DFT results

When the (112) surface of SrRuO4 [I41/a] is calculated with r2SCAN meta-GGA, the surface energy γ is 0.55 J/m2.
When HfVGe(0 0 1) [P4/nmm] is calculated with DFT (PBEsol), the surface energy γ is 2.44 J/m2.
We ran r2SCAN meta-GGA on Pd5Zn2P [Pbam] and found that its modulus of elasticity in shear is 42 GPa and its Young's modulus E is 116 GPa.
We ran r2SCANh on Ag8Hf4(AsO4)(PO4)7 [P1] and found that its V/N is 14.2 Å³ per atom.